SiGe in P3m1, trigonal, (11-20) facet, film thickness: 6.0 Å, termination: H; RPBE (remark: doubtful: it includes the strain energy of another functional's geometry); surface energy γ relative to the bulk crystal and gas-phase H$_{2}$ 0.087 J m-2